First-principles data

the reaction NH* → H* + N* on N-terminated ε-TaN(10-11)
functional: rev-vdW-DF2
remark: not checked against measurements
reaction energy relative to isolated adsorbed species, without coadsorbate interactions: -0.04 eV

O-deficient antipolar orthorhombic (Pbca) Hf0.25Zr0.75O2 with 4.69% of the O sites vacant, uncompensated, stress-free, one quasi-random Zr24Hf8O61 cell
functional: DFT-LDA
remark: not checked against measurements
energy difference from the polar Pca2_1 phase, E − E(Pca2_1): -18.5 meV per formula unit

α-cristobalite SiO2(101) surface with a single-silanol density of 4.9 nm⁻², reaction Zn-O-H* + Hf(NMe2)4 → Zn-O-Hf(NMe2)3* + HNMe2 (next cycle's ligand exchange; following O-H* + ZnMe2 → O-ZnMe* + CH4 and then O-ZnMe* + H2O → O-Zn(OH)* + CH4; the grafted Zn is bonded to one O and one OH of the surface), 1.63 nm² cell
functional: r2SCAN+rVV10
ZPE shift of the forward reaction barrier, from the adsorbed state: -0.12 eV
ZPE correction to the transition state energy, referenced to the separated reactants: -0.06 eV
zero-point vibrational contribution to ΔE_ads in the pre-reaction state: 0.06 eV
ΔZPE of reaction (separated reactants → separated products): 0.03 eV

the first intermediate in the aqueous cleavage of the Si-O bond of SiF3-OSi(OH)3 (a cluster model of SiO2) by F⁻ with NH4⁺, 3 further explicit waters, etchant at 1 mol/L, its parts already together, associative path; at this point: adduct
functional: B3LYP-D4/C-PCM
silicon–oxygen separation along the bond to the leaving group: 1.641 angstrom

orthorhombic Hf0.5Zr0.5O2 thin film between (111)-oriented TiN electrodes, Ti atom (bonded to 6 N at 2.11 to 2.14 Å; 2.4 Å into the electrode from the electrode's outer plane that the polarization points towards) in a stack
functional: r2SCAN meta-GGA
remark: one small model of the interface; the stack's own moments are left out
ground-state net Bader charge on the titanium atom: 1.81 e

trigonal Ni2Al3 (P-3m1), randomly located aluminum vacancy defects (V_Al), 6.0 per 100 lattice sites, or 10% of the Al sites
functional: GGA-PBEsol
rms displacement u_rms of atoms from their lattice sites: 0.12 angstrom
largest principal strain against the perfect crystal at equal volume (in any cell, uncertain by up to 2 points): 0.9 %

silicon (111) surface, fully chlorine-terminated with one Cl per top Si atom, after adsorbing 1.7 Cl per nm², 1.15 nm² cell
functional: r2SCAN+rVV10
remark: a rebuilt layer, which a real surface needn't reach; this method missed its lab check on level shifts
highest occupied state of the slab's upper half relative to the vacuum level: -6.05 eV
lowest unoccupied eigenvalue of the upper half of the slab, aligned to the vacuum level: -4.69 eV

transfer of one H atom from adsorbed cyclo[CH2CHCHCHCHCH] to the W(110) surface to leave adsorbed C6H6
functional: optB88-vdW//rev-vdW-DF2
remark: the same calculation in rev-vdW-DF2 missed its lab check
forward activation barrier from the adsorbed reactant: 0.10 eV

the aqueous cleavage of the Si-N bond of Si(NH2)2F-NHSiH3 (a cluster model of silicon nitride) by OH⁻, 3 further explicit waters, etchant at 1 mol/L, associative path
functional: PBE0-D3(BJ)/SMD//B3LYP-D4
remark: this method missed its lab check; the change with temperature is unreliable; ωB97M-V's Si-N barriers are far below those from measured etch rates
log10 of the pseudo-first-order Eyring rate constant per bond in s⁻¹ at 80 °C and 1 mol/L etchant: 3.3

interstitial O2 molecule in 3:1:2 amorphous In-Ga-Zn oxide (ratio In:Ga:Zn), at a site beside a void where it rests at charge 0 as a triplet O2 molecule, with O bonded to In at 2.59 Å, and O bonded to no metal
functional: HISS
remark: a learned potential made the glass; not checked against measurements, and a related check on crystals missed; one site in one model
effective Hubbard correlation energy U of the defect: 0.48 eV

2H-aluminum nitride, germanium-on-nitrogen substitution (GeN), net spin 2 μB at charge +3 and 3 μB at charge +2
functional: r2SCAN meta-GGA
remark: one charge is never the lowest (negative U); a lower electronic state was found; such values missed their lab check
PL band width W(0 K) for electron capture by the +3 state: 0.51 eV

reaction WCl5(g) + 3/2 Si3H8(g) → WSi2(s) + 5/2 SiCl2(g) + 6 H2(g)
functional: ωB97M-V with measured sublimation enthalpies and rev-vdW-DF2's formation energy of the solid
remark: this method missed its lab check
reaction enthalpy at 298 K: -2.37 eV